Calculated properties

Crystal & Space group & Case & Method & Result \\
\hline
As2NiTb2 & P63/mmc & Ag on the Ni site, sublattice concentration 1/6 & PBEsol+DMFT & maximum long-time d-shell magnetic moment in the paramagnetic phase 0.043 Bohr magnetons; max. d-shell μ_inst 0.968 Bohr magnetons \\
VO2 & P-1 & (010) surface, 10.0 Å film & DFT-r2SCAN & electronic density of states near the Fermi level (within about 0.2 eV) 0.202 states/eV per atom; DOS spin polarization near E_F 100 %; largest local spin magnetic moment μ_spin 1.488 Bohr magnetons \\
rhombohedral AlBiO3 & - & Sb on the Bi site, 25% Sb doping & DFT-HSE06 & computed largest energy gap near the Fermi level 3.911 eV; computed HOMO-LUMO energy gap ΔE_HL 3.911 eV \\
Ir4Al & I4/m & - & DFT-r2SCAN & electronic density of states near the Fermi level (within about 0.2 eV) 0.712 states/eV per atom \\
Mg3MnO4 & Cmmm & - & HISS & computed largest energy gap near the Fermi level 5.132 eV; computed HOMO-LUMO energy gap ΔE_HL 5.132 eV; largest local spin magnetic moment μ_spin 4.430 Bohr magnetons \\
AgAl6 & R-3m & - & PET-MAD-S 1.6 (machine-learned potential) & heat of formation -0.01 eV/atom \\
Ge2C & I-4m2 & (100) surface, 3.5 Å film & DFT-r2SCAN & ⟨d_NN⟩ 2.024 angstrom; slab thickness d between the centres of the outermost atoms 3.289 angstrom; shortest nearest-neighbor distance 1.859 angstrom \\
CsHSe & P21/m & (100) surface, 9.5 Å film & DFT-HSE06 & conduction band minimum below the vacuum level 1.26 eV \\